Crystal, Symmetry, System, Functional, Remark, Semilocal ionisation energy [eV], Semilocal electron affinity [eV]
K2MoF5, Pnma, (001) surface, r2SCAN+rVV10, the crystal distorts in a learned potential, 3.35, 0.31